DFT results

reaction Ru(tmm)(CO)* → Ru(tmm)* + CO* on Ru(0001), tmm: trimethylenemethane by rev-vdW-DF2 -> d(Ru–C) at the transition state for the bond being cleaved 2.69 angstrom, magnitude of the TS imaginary frequency with the slab atoms held fixed 114 1/cm, net atomic Bader charges summed over the adsorbate in the transition state -0.74 e, ΔZPE‡ (forward) 0.02 eV